compound; space group; theory; min. optical phonon freq. at Γ (imag. as negative) [cm^-1]
In4GeS3; I4/mmm; PET-OMat-S (machine-learned potential); 37.23